Calculations on the reaction O-H* + O-SiH(NMe2)2* → (O)2SiH(NMe2)* + HNMe2 (later ligand exchange; following O-H* + SiH(NMe2)3 → O-SiH(NMe2)2* + HNMe2; the grafted Si is bonded to one O of the surface) on Si(100)-(2×1), with one OH and one H on each dimer, and every OH on the same side of the row (1.18 nm² cell) with r2SCAN+rVV10 yield an out-of-plane dipole moment change per cell from the starting surface to the transition state (outward positive) of 0.54 e Å, a Hirshfeld atomic charge q of the O reaction center at the transition state of -0.39 e, a Hirshfeld atomic charge q of the H reaction center at the transition state of 0.11 e, a Hirshfeld atomic charge q of the Si reaction center at the transition state of 0.46 e and a Hirshfeld atomic charge q of the N reaction center at the transition state of -0.05 e.
With r2SCAN+rVV10, we obtain for the etch step (*Ge)2(*GeH)GeH + N2O(g) → (*Ge)2GeH-O-*GeH + N2(g) (N2O inserting O into the Ge-Ge dimer bond) on H-terminated Ge(100)-(2×1) (one H per dimer atom) (supercell cross-section 1.28 nm²) a change in surface-normal dipole per cell at the TS vs. the pre-reaction surface (outward positive) of -0.10 e Å, a Hirshfeld atomic charge q(N) of the reacting atom at the TS of 0.12 e, a Hirshfeld atomic charge q(O) of the reacting atom at the TS of -0.11 e and an outward dipole difference per cell, μ_final − μ_initial, between the surfaces after and before the step, with any gaseous product desorbed of -0.10 e Å.
With r2SCAN+rVV10, we obtain for the etch step *OH + *OH → *O + H2O(g) (H2O forming from OH and a neighbouring OH; once the site has reacted with 2 HCl) on bare α-Al2O3(1-102) (1.22 nm² cell) a change in surface-normal dipole per cell at the TS vs. the pre-reaction surface (outward positive) of -0.10 e Å, a position of the slab's highest occupied electronic level after the step and loss of any gaseous product (vacuum level set to zero) of -7.57 eV, a vacuum-aligned lowest unoccupied level of the product slab, free of gaseous products of -3.84 eV and an outward dipole difference per cell, μ_final − μ_initial, between the surfaces after and before the step, with any gaseous product desorbed of -0.30 e Å.
Calculations on the etch step (*Si)SiH3 + *Ge-H → *Si-*Ge + SiH4(g) (SiH4 leaving, with a neighbour's H; once the site has reacted with 2 H2) on H-terminated Si0.5Ge0.5(100)-(2×1) with one H per dimer atom (cleaving the 2.35 Å bond of the Si initially bound to H (1.48, 1.49, 1.49 Å) and a second Si (2.35 Å), 1.22 nm² slab cell) with r2SCAN+rVV10 (remark: one random arrangement of the alloy) yield a change in surface-normal dipole per cell at the TS vs. the pre-reaction surface (outward positive) of 0.03 e Å, a Hirshfeld atomic charge q(Ge) of the reacting atom at the TS of 0.10 e and a Hirshfeld atomic charge q(H) of the reacting atom at the TS of -0.08 e.